{"compound": "NiMoP8", "space_group": "P-31c", "system": "(10-11)-oriented surface, terminated by a half layer of P over P and, on the other side, terminated by a half layer of P over 3 P", "method": "DFT-r2SCAN", "average surface energy [J m⁻²]": 1.27, "mean direction-averaged surface stress (tensile positive) [N/m]": 1.5}
{"compound": "orthorhombic Sb2Se3", "space_group": "Pnma", "system": "(001)-oriented surface, terminated by Se over Sb", "method": "r2SCAN+rVV10", "mean tensile surface stress (τ11 + τ22)/2 [N/m]": 0.3}
{"compound": "Na2O2·8H2O", "space_group": "C2/c", "system": "(10-1)-oriented surface, terminated by 2 H over H, from the bulk band edges", "method": "r2SCAN+rVV10", "EA [eV]": 0.67}
{"compound": "ZnNi4Ti3", "space_group": "R-3m", "system": "(0001)-oriented surface, terminated by a half layer of Zn over Ni", "method": "DFT-r2SCAN", "shift of the outer Zn atoms toward the vacuum, relative to the slab midplane [Å]": -0.24}
{"compound": "Sc3GaO6", "space_group": "R-3", "system": "Mg on Ga's site, site 3b at 0 0 0.5", "method": "r2SCAN with HSE06 band edges", "remark": "further charges may be stable", "(0/-1) acceptor level above the valence band [eV]": 0.83, "(0/-1) acceptor level below the conduction band [eV]": 5.43}
{"compound": "GaAgTeSe", "space_group": "Cc", "system": "Ni(Ga)", "method": "r2SCAN+rVV10 with HSE06 band edges", "ZPL of the conduction-band-to-defect transition (initial charge state 0) [eV]": 0.81, "Franck–Condon shift for electron capture at charge 0 [eV]": 0.14, "average phonon energy ⟨ħω⟩ for electron trapping at a defect of charge 0 [meV]": 17, "lower bound on the HR factor for electron capture at charge 0": 8.0, "classical barrier for nonradiative electron capture in the 0 charge state [eV]": 0.82, "Eem (radiative e⁻ capture, initial charge 0) [eV]": 0.67}
{"compound": "PtSiSb", "space_group": "Pbca", "system": "Te(Sb), in the growth regime where the defect forms most readily", "method": "r2SCAN with HSE06 band edges", "charge-state +1 formation energy (EF at the VB maximum) [eV]": 0.11, "charge-state 0 formation energy (EF at the VB maximum) [eV]": 0.48}
{"compound": "Bi2CaO4", "space_group": "C2/c", "system": "(11-1)-oriented surface, terminated by O over Bi, BiO, 2 O, O and Bi", "method": "DFT-r2SCAN", "energy of filled surface states above the top of the valence band [eV]": 0.13, "mean tensile surface stress (τ11 + τ22)/2 [N/m]": 0.0}
{"compound": "Bi3TeO9B", "space_group": "P63", "system": "F(O), Wyck. 6c, x/a = 0.21, y/b = 0.75, z/c = 0.34", "method": "r2SCAN with HSE06 band edges", "(+1/-1) transition level above the valence band [eV]": 2.57, "(+1/-1) transition level below the conduction band [eV]": 1.46}
{"compound": "ZnSr", "space_group": "P63/mmc", "method": "r2SCAN+rVV10", "strain ε of the layer when freed from the bulk [%]": 0.5, "centre-to-centre layer separation in the crystal [Å]": 7.87, "nearest atom-pair distance across the interlayer gap [Å]": 4.57}
{"compound": "β-Ga2O3", "space_group": "C2/m", "system": "C(O)-H(i) complex", "method": "DFT-HSE06", "E_bind (energy released on pairing) for EF = Ev + Eg/2 [eV]": -0.26, "E_bind (energy released on pairing) for n-type limit, EF = Ec [eV]": 2.52, "E_bind (energy released on pairing) for neutral defects [eV]": 1.50}
{"compound": "V2Nb2BaO11", "space_group": "R-3m", "system": "(0001)-oriented surface, terminated by a half layer of Ba over O", "method": "DFT-r2SCAN", "mean tensile surface stress (τ11 + τ22)/2 [N/m]": 0.1}